Si(100)-(2×1) with every dimer capped by one NH₂ and one H, the NH₂ groups aligned on one side of the row, Zr atom (bonded to 4 Cl, and to 2 N of the surface) of intact adsorbed ZrCl4, at a coverage of 0.85/nm²
functional: r2SCAN ΔSCF on r2SCAN+rVV10 geometries
remark: not checked against measurements; less sure, as electrons probably drifted into a level that the hole pulls down; less sure for a transition metal in a compound
XPS chemical shift of Zr 3d5/2 vs. Zr bonded to 4 Cl in ZrCl₄(g): -3.07 eV
electronic relaxation part of the zirconium 3d5/2 XPS shift, referenced to Zr attached to 4 Cl in ZrCl₄ vapour: -1.59 eV